Compound  Case  Method  Remark  Transition level above valence band of 4H-SiC (-1/-2) [eV]
C interstitial near the nitrided SiO₂/4H-SiC interface on the polar faces  1.8 Å into the amorphous SiO2 from interface 1, the Si face, (0001), of 4H-SiC against nitrided SiO2, bonded to 1 C + 1 H at charge +2, bonded to 1 C + 2 Si at charge -2  TASK  one site in one model; one charge is only metastable; not converged with the cell's size; the same calculation in HSE06 missed its lab check  3.15